Simulation summary

Q: What does r2SCAN give for MnFeSi₃ (manganese iron silicide) (P4̄c2, No. 116)?
A: The formation energy is -0.12 eV/atom.

Task: estimate the ensemble Monte Carlo (on r2SCAN's valleys corrected by HSE06) result for Ruddlesden-Popper Ba2SnO4 (I4/mmm) (bands: hse06, direction: fastest, kelvin: 300, field: 100, length: 50).
Answer: electron mobility along the field by Monte Carlo 82 cm²/(V s)

Q: What does r2SCAN give for LuHf₂Be₂Ge₂ (lutetium hafnium beryllium germanide) (Immm, No. 71)?
A: The magnetic moment is 0.00 μB/atom.

Q: What does r2SCAN+rVV10 give for SnK₂Cl₂F₂ (Pnma, No. 62)?
A: The change of the mean refractive index with pressure is 25.34 10⁻³ per GPa, the largest stress-optic coefficient is 5.60 per TPa, the largest acousto-optic figure of merit for longitudinal sound is 18.26 10⁻¹⁵ s³/kg and the largest Brillouin figure n⁷p²/ρv is 256.3 10⁻⁹ m² s/kg.